Calculated properties

In(OH)3 [R-3], (11-20) surface by r2SCAN meta-GGA => surface energy 0.80 J/m²